Calculated properties

Within HSE06 on r2SCAN geometries, a Zn atom (bonded to 5 O; 2.73 Å from the defect) at two interstitial H from a split H2 (charge 0; as one H on metal and a hydroxyl; the metals nearest to either H are Zn at 1.6 Å, Ga at 2.4 Å, Zn at 2.5 Å, Ga at 2.6 Å and Zn at 2.7 Å) in a-InGaZnO4 (low density, 5.53 g/cc) (remark: such values missed their lab check; a learned potential made the glass) is found to have a C_Q (e²qQ/h) of ⁶⁷Zn of -23.2 MHz.

A Ga atom (bonded to 4 O; 2.73 Å from the defect) at interstitial H (charge +1; as a hydroxyl; nearest metals Ga at 2.3 Å, Zn at 2.3 Å, Ga at 2.7 Å, Ga at 3.0 Å and Ga at 3.6 Å) in gallium zinc oxide (amorphous, 5 Ga per 1 Zn) was studied in HSE06 on r2SCAN geometries (remark: such values missed their lab check; a learned potential made the glass), where its nuclear quadrupole coupling constant C_Q of ⁷¹Ga equals 11.1 MHz.

Within r²SCAN, F diffusion along the Σ7 (321)[-111] symmetric tilt grain boundary in fcc Ir (remark: this method missed its lab check) is found to have an E(substitutional F) − E(most stable F state there) of 0.00 eV, an energy difference between the substitutional F–vacancy pair on Ir sites and the most stable state of F there of 0.42 eV and an excess energy of F on an interstitial site over the most favorable F configuration there of 1.29 eV.

Within optB88-vdW//rev-vdW-DF2, the reaction Me-amd* → CH3NC(CH3)NCH2* + H* on Ru(10-15) precovered with 3.0 O per nm² (1.35 nm² cell, Me-amd: N,N'-dimethylacetamidinate) (remark: not checked against measurements) is found to have an energy change of the surface reaction, each species adsorbed on its own of 0.08 eV.

Within RPBE//r2SCAN+rVV10, the removal of one surface atom as SiCl(g) on 4H-SiC(11-20), originally bare, with an adsorbed HCl density of 0.9 nm⁻² (1.07 nm² supercell) (remark: not checked against measurements; an upper bound) is found to have an E_rem, lowest value among the sites found, any ligands sourced from the surface of 7.28 eV.

(CH3)3CNH2(ads) → (CH3)3CNH(ads) + H(ads) on Mo(110) at an I precoverage of 5.3 nm⁻² (supercell area of 1.12 nm²) was studied in harmonic transition-state theory on r2SCAN+rVV10//rev-vdW-DF2 (remark: the same calculation in rev-vdW-DF2 missed its lab check on clean surfaces' barriers; the layer rearranges into a higher form than its reference, and a lower one may exist; may be too fast, as any rise to the separated fragments isn't counted), where its log10 of the rate constant of the forward reaction in s⁻¹ at 200 °C equals 3.9, its log10 of the rate constant of the forward reaction in s⁻¹ at 300 °C equals 5.5 and its log10 of the rate constant of the forward reaction in s⁻¹ at 400 °C equals 6.6.

the gas-phase protolysis RuCp2 + HBr → RuCpBr + CpH was studied in PW6B95-D3(BJ)//ωB97X-D3(BJ) (remark: the same calculation in ωB97M-V missed its lab check on activation energies; the saddle lies below the separated products), where its activation enthalpy at 298 K relative to the separated reactants on the singlet surface equals 125.7 kJ/mol.

Within HSE06 ΔSCF on r2SCAN+rVV10 geometries, a surface Zn atom (bonded to 4 O; 1.3 Å below the adsorbate-free surface's top heavy atom; one of 4 alike) beside intact adsorbed HfCp(NMe2)3 on hydroxylated wurtzite ZnO(0001) surface with 5.6 OH per nm² in bridge sites (surface coverage 0.92 nm⁻²) (remark: its lab check passed, but had no case like this; the slab has an unscreened polarization field; partly dissociated, with a bond stretched by over 18%; the slab's own field lowers the top's lines by roughly 0.2 eV against the substrate's; a bond of the surface opens; less sure, as electrons probably drifted into a level that the hole pulls down) is found to have a Zn 2p3/2 BE shift from the substrate signal of 0.62 eV.

Si_P at the Ga core of the 90° Shockley partial dislocation in gallium phosphide (F-43m, #216) (Burgers vector 1/6⟨112⟩, line along ⟨110⟩, glide plane (111), core structure: glide set, with the double-period reconstruction, one defect per 15.4 Å of line) was studied in r²SCAN (remark: this method missed its lab check in Si; includes the potential of a charged line, which depends on the cell), where its dislocation binding energy of the defect with charge -1, positive if attractive equals 0.22 eV.

Within PBEsol ΔSCF on r2SCAN geometries, an N atom (bonded to 5 Ti at 2.04 to 2.20 Å; 2.3 Å from the defect's centre; in the electrode's outer plane) at Si on Al's site (2.2 Å into the amorphous Al2O3 from the electrode's outer plane) in a stack of metal-insulator-metal stack (amorphous Al2O3, TiN(001) electrodes, O excess of 5.2 atoms/nm²) (remark: atoms' shifts narrowly missed their lab check; one small model of the interface; the stack has a lower, rebuilt form) is found to have a N 1s core-level shift relative to the same atom in the defect-free structure of 0.06 eV, an initial-state component of the N 1s CLS vs. the same atom in the defect-free cell of 0.06 eV and a final-state relaxation contribution to the N 1s BE shift vs. the same atom with no defect of 0.00 eV.

Bi_Hf in baddeleyite-type hafnium oxide (charge 0, spin 1/2, about C1 symmetry, nucleus: O with 3 Hf at 2.15 to 2.23 Å and 1 Bi at 2.29 Å, 2.29 Å from the atom with the most spin) was studied in r2SCAN on HSE06 geometries (remark: this charge is never the stable one), where its electric quadrupole interaction constant eQV_zz/h of O-17 equals -1.76 MHz and its spin density integrated over the atom's Voronoi cell equals 0.089 electrons.

The boron recoil atom in boron nitride (hexagonal BN structure, atom with 3 N neighbours, 192 atoms at 0 K, lattice from r2SCAN+rVV10, recoil direction [-0.46 -0.54 1 -0.4] (46° from a bond), passing 1.0 Å from the N atom 1.0 Å along the path, one run with a 24.8 eV recoil) was studied in HSE06 on r2SCAN geometries (remark: not checked against measurements), where its stored defect energy after relaxation equals 13.16 eV.